1. pyrite-type CdO2, O-site N (NO), substituted fraction x = 1/16: GAM energy of substitution 2.5 eV
2. Ba2SnZn in P2_1/m, Sn-site Ge (GeSn), substituted fraction x = 1/8: r²SCAN+SOC (remark: doubtful: it includes the strain energy of another functional's geometry) energy of substitution 0.3 eV
3. Heusler Co2GeMn, Mn-site Ni (NiMn), substituted fraction x = 1/8: LDA energy of substitution 0.3 eV
4. Fe2CoGaC in P2/m, B substituting for C, 1 in 6: GAM (remark: doubtful: it includes the strain energy of another functional's geometry) energy of substitution -0.7 eV
5. B2Ir2LaN in I4/mmm, Ir-site Rh (RhIr), substituted fraction x = 1/10: rev-vdW-DF2 (remark: doubtful: it includes the strain energy of another functional's geometry) energy of substitution -0.1 eV
6. β-BiNbO4, Nb-site Gd (GdNb) (site 2 of 2), substituted fraction x = 1/4: PBEsol energy of substitution 1.4 eV
7. Ru12W in Im-3, Ru-site Au (AuRu), substituted fraction x = 1/24: PBEsol energy of substitution 0.5 eV
8. Se2Zr in P6_3/mmc, Se-site I (ISe) (site 2 of 2), substituted fraction x = 1/24: HSE06+D3(BJ) (remark: doubtful: it includes the strain energy of another functional's geometry) energy of substitution -0.1 eV
9. Al2IrO6 in P4_2/mnm, Al-site Hg (HgAl), substituted fraction x = 1/8: OFR2 (remark: doubtful: it includes the strain energy of another functional's geometry) energy of substitution 8.8 eV
10. AlAuTi in F-43m, Ti-site Zr (ZrTi), substituted fraction x = 1/8: HSE06 (remark: doubtful: it includes the strain energy of another functional's geometry) energy of substitution -0.4 eV
11. Cl6SnZr in R-3, Sn-site Ag (AgSn), substituted fraction x = 1/4: PBEsol energy of substitution 2.3 eV
12. Al4AuRu3 in Pmmm, Ru-site Co (CoRu) (14-fold site), substituted fraction x = 1/12: PBEsol energy of substitution 0.6 eV
13. MoNi3Pt4 in C2/m, Ni-site Au (AuNi) (next to 4 Mo and 8 Pt), substituted fraction x = 1/12: HSE06 (remark: doubtful: it includes the strain energy of another functional's geometry) energy of substitution 1.0 eV
14. Pt3Rb2S4 in Fmmm, S-site Bi (BiS), substituted fraction x = 1/16: vdW-DF2 (remark: doubtful: it includes the strain energy of another functional's geometry) energy of substitution 2.1 eV
15. ordered Sn0.2Ge0.6Si0.2 in Cm, Ge-site In (InGe) (site 1 of 6), substituted fraction x = 1/18: PBEsol+D3 (remark: doubtful: it includes the strain energy of another functional's geometry) energy of substitution 0.5 eV
16. diamond cubic Sn, substitutional Ca (CaSn), substituted fraction x = 1/32: SOGGA energy of substitution 1.1 eV
17. Al2RhTa in P4/mmm, Ta-site Hf (HfTa), substituted fraction x = 1/8: r2SCAN energy of substitution -0.3 eV
18. hcp Ni in P6_3/mmc, substitutional Au (AuNi), substituted fraction x = 1/36: r²SCAN+rVV10 energy of substitution 0.7 eV
19. Al3MgZr12 in P4/mmm, Al-site Ni (NiAl) (site 2 of 2), substituted fraction x = 1/6: vdW-DF2 (remark: doubtful: it includes the strain energy of another functional's geometry) energy of substitution 1.2 eV
20. ordered Hg0.75Zn0.25S0.5Se0.5 in Cmm2, Zn-site Bi (BiZn), substituted fraction x = 1/4: HSE06 (remark: doubtful: it includes the strain energy of another functional's geometry) energy of substitution 2.5 eV
21. BiGaSr4 in C2/c, Bi-site In (InBi), substituted fraction x = 1/4: PBEsol energy of substitution 1.3 eV
22. AgCdCuS4Si in I-4, Cd-site Sb (SbCd), substituted fraction x = 1/4: r2SCAN energy of substitution 2.6 eV
23. CuLaO2 in P6_3/mmc, La-site Lu (LuLa), substituted fraction x = 1/8: PBEsol+D3(BJ) (remark: doubtful: it includes the strain energy of another functional's geometry) energy of substitution 0.1 eV
24. CGaV2 in P6_3/mmc, Ga-site Al (Al_Ga), substituted fraction x = 1/8: PET-MAD-S 1.6 (machine-learned potential) energy of substitution 0.0 eV